| compound | case | method | a [Å] | unit-cell edge length c [Å] | ρ [g/cm³] | average nearest-neighbor distance [Å] | shortest S–X distance (X in the first shell) [Å] | longest S bond length in the first coordination shell [Å] | lab value |
|---|---|---|---|---|---|---|---|---|---|
| wurtzite ZnS | biaxially strained by +3% in the (0001) plane | DFT-PBEsol | 3.894 | 6.094 | 4.043 | 2.333 | 2.333 | 2.359 | unstrained ZnS (2H wurtzite, P63mc): a = 3.823, c = 6.256 Å (pure end member of linear composition fit); unstrained ZnS (wurtzite 2H, P63mc): density = 4.09 g/cm³ (X-ray density) |